DFT results

compound	space group	theory	result
Zr2Ti5NbCo2	P4/mbm	r2SCAN meta-GGA	mean Bader charge on zirconium atoms 0.57 e; mean Bader charge on titanium atoms 0.87 e; mean Bader charge on niobium atoms -1.39 e; mean Bader charge on cobalt atoms -2.05 e
CaRh₂GeSi	P4/nmm, No. 129	r2SCAN meta-GGA	mean Bader charge on calcium atoms 1.43 e; mean Bader charge on rhodium atoms -1.06 e; mean Bader charge on germanium atoms 0.10 e; mean Bader charge on silicon atoms 0.58 e
CrMn4Rh10Ga5	R-3m	r2SCAN meta-GGA	mean Bader charge on chromium atoms 1.01 e; mean Bader charge on manganese atoms 0.87 e; mean Bader charge on rhodium atoms -0.72 e; mean Bader charge on gallium atoms 0.54 e
Ca2Pd2Zn15	R-3m	r2SCAN meta-GGA	mean Bader charge on calcium atoms 1.38 e; mean Bader charge on palladium atoms -0.62 e; mean Bader charge on zinc atoms -0.10 e
TlSbTeSe	R3m, No. 160	r2SCAN+rVV10	mean Bader charge on thallium atoms 0.49 e; mean Bader charge on antimony atoms 0.82 e; mean Bader charge on tellurium atoms -0.52 e; mean Bader charge on selenium atoms -0.79 e
Ti₃GaC	Pmmm, No. 47	r2SCAN meta-GGA	mean Bader charge on titanium atoms 1.16 e; mean Bader charge on gallium atoms -1.27 e; mean Bader charge on carbon atoms -2.22 e
Cs2KBr3	P-3m1	r2SCAN+rVV10	mean Bader charge on cesium atoms 0.83 e; mean Bader charge on potassium atoms 0.85 e; mean Bader charge on bromine atoms -0.84 e
YNiO₃	Pnma, No. 62	r2SCAN+U	mean Bader charge on yttrium atoms 2.25 e; mean Bader charge on nickel atoms 1.42 e; mean Bader charge on oxygen atoms -1.23 e
Sc₂IrAu	P4/mmm, No. 123	r2SCAN meta-GGA	mean Bader charge on scandium atoms 1.65 e; mean Bader charge on iridium atoms -1.85 e; mean Bader charge on gold atoms -1.45 e
La₈PtP₃Te₄	R3̄m, No. 166	r2SCAN+rVV10	mean Bader charge on lanthanum atoms 1.60 e; mean Bader charge on platinum atoms -1.98 e; mean Bader charge on phosphorus atoms -1.85 e; mean Bader charge on tellurium atoms -1.32 e
Ca₅RhAg₄	P4/mmm, No. 123	r2SCAN meta-GGA	mean Bader charge on calcium atoms 1.32 e; mean Bader charge on rhodium atoms -1.60 e; mean Bader charge on silver atoms -1.25 e
S₄N₂	P4₂nm, No. 102	r2SCAN+rVV10	mean Bader charge on nitrogen atoms -1.47 e; mean Bader charge on sulfur atoms 0.73 e